First-principles data

formula & system & theory & remark & ΔΔE_TS (covered − clean, each vs. gas phase) [eV] \\
\hline
decomposition of surface-bound SiCl$_4$ to surface-bound SiCl$_3$ and Cl on Si-terminated Mo$_3$Si(110) bearing an Cl precoverage of 4.4 per nm² & 1.35 nm² surface supercell & r²SCAN+rVV10//rev-vdW-DF2 & the same calculation in rev-vdW-DF2 missed its lab check on clean surfaces' barriers; DFT didn't follow the whole path; it binds differently on the clean surface; the clean surface's value is doubtful & -0.15 \\
cleavage of adsorbed HI into coadsorbed H and I on an Mo(321) surface with a preexisting I coverage of 6.3 nm⁻² & 1.11 nm² surface supercell & optB88-vdW//rev-vdW-DF2 & the same calculation in rev-vdW-DF2 missed its lab check on clean surfaces' barriers; the clean surface's value is doubtful & 0.43 \\
HCOOH(ads) → COOH(ads) + H(ads) on acetylacetonate-covered Ru(0001) (2.5 ligands/nm²) & 1.59 nm² cell, acac: acetylacetonate & r²SCAN+rVV10//rev-vdW-DF2 & the same calculation in rev-vdW-DF2 missed its lab check on clean surfaces' barriers; the saddle is mainly another motion than the bond's breaking; the clean surface's cell may differ in width & 0.27 \\
the reaction Ir(EtCp)(chd)* → Ir(EtCp)* + chd* on Ir(211) precovered with 5.5 H per nm² & 1.82 nm² cell, chd: 1,3-cyclohexadiene & rev-vdW-DF2 & this method missed its lab check on clean surfaces' barriers; DFT didn't follow the whole path; the saddle is mainly another motion than the bond's breaking; the clean surface's value is doubtful & 2.12 \\
reaction Rh(Me-amd)(CO)2* → Rh(Me-amd)(CO)* + CO* on Rh(111) precovered with 11.4 Al per nm² & 1.57 nm² cell, Me-amd: N,N'-dimethylacetamidinate & r²SCAN+rVV10//rev-vdW-DF2 & the same calculation in rev-vdW-DF2 missed its lab check on clean surfaces' barriers; the layer has a lower arrangement that the search missed; the barrier may be far too high, as the path may not begin at the reactant's lowest pose; the surface itself rearranges; the search may have missed a lower arrangement of the layer; only an estimate, as no saddle converged; the slab's lower magnetic state isn't used; it binds differently on the clean surface & 0.17 \\
reaction SiH3CH3* → CH3* + SiH3* on Si-terminated PtSi(011) (axes b < a < c) precovered with 3.8 CH3 per nm² & 1.58 nm² surface supercell & rev-vdW-DF2 & this method missed its lab check on clean surfaces' barriers; it binds differently on the clean surface & 0.05 \\
the reaction MoH2Cp2* → MoH2(Cp)* + (Cp)* on Si-terminated tetragonal MoSi2(112) precovered with 4.8 CH3 per nm² & 1.65 nm² cell & RPBE//rev-vdW-DF2 & the surface itself rearranges; the layer rearranges into a higher form than its reference, and a lower one may exist; DFT didn't follow the whole path; it binds differently on the clean surface; the clean surface's value is doubtful & 3.59 \\
reaction Cu(Me-amd)* → Cu* + Me-amd* on Al-terminated θ-CuAl2(001) precovered with 15.7 Al per nm² & 1.46 nm² cell, Me-amd: N,N'-dimethylacetamidinate & rev-vdW-DF2 & this method missed its lab check on clean surfaces' barriers; the clean surface was searched harder than the layer; the clean surface's value is doubtful & -0.22 \\
step WOF$_4$* + H* -> WOF$_3$* + HF* on Si-terminated tetragonal WSi$_2$(112) at 7.2 H per nm² precoverage & 1.24 nm² surface supercell & r²SCAN+rVV10//rev-vdW-DF2 & the same calculation in rev-vdW-DF2 missed its lab check on clean surfaces' barriers; it binds differently on the clean surface & 0.16 \\
the reaction Al(C2H5)3* → Al(C2H5)2* + C2H5* on Al-terminated γ-TiAl(110) precovered with 8.8 CH3 per nm² & 1.37 nm² cell & RPBE//rev-vdW-DF2 & the layer has a lower arrangement that the search missed; the surface itself rearranges; the search may have missed a lower arrangement of the layer; may include a further rebuilding of the surface; the layer is metastable; it binds differently on the clean surface & 3.46 \\
reaction SiHCl$_3$* → SiHCl$_2$* + Cl* on Ni/Si-terminated NiSi(111) with 1.9 dmap (1-dimethylamino-2-propoxide) per nm² preadsorbed & 1.54 nm² cell, dmap: 1-dimethylamino-2-propoxide & RPBE//rev-vdW-DF2 & the layer has a lower arrangement that the search missed; the clean surface was searched harder than the layer; the saddle is mainly another motion than the bond's breaking; the clean surface's cell may differ in width & 0.26 \\
the reaction Si2H6* + F* → SiH3SiH2* + HF* on Si-terminated IrSi(011) (axes b < a < c) precovered with 5.1 F per nm² & 1.57 nm² cell & optB88-vdW//rev-vdW-DF2 & the same calculation in rev-vdW-DF2 missed its lab check on clean surfaces' barriers; the barrier may be too high, as the path starts above the reactants' lowest state; the saddle has no imaginary mode on a rigid slab; the clean surface's value is doubtful; DFT didn't follow the whole path & 1.55 \\